Calculations on Br6CdCsY (P312) with HSE06 yield a unit-cell parameter a of 7.284 Å, a lattice parameter c of 8.147 Å, a volumetric mass density of 3.609 g/cm³, an average distance from each atom to its closest neighbor of 2.898 Å and a shortest nearest-neighbor distance of 2.799 Å. Calculations on GeS4Sr2 (P2_1/m) with PBEsol yield a unit-cell parameter a of 6.660 Å, a lattice parameter b of 6.608 Å and a lattice parameter c of 8.155 Å. Calculations on Al4As3Sb (Amm2) with r²SCAN yield a unit-cell parameter a of 4.105 Å, a lattice parameter b of 16.40 Å and a lattice parameter c of 11.60 Å. Calculations on a Zn substitutional on In (Zn(In)) in In2P2Sr (R-3m) (1 of 14 replaced) with r²SCAN yield a unit-cell parameter a of 4.128 Å, a lattice parameter c of 26.56 Å, a mean dopant-site bond length (CN = 4) of 2.528 Å and a per-atom volume change ΔV/V_0 of -1.165 %.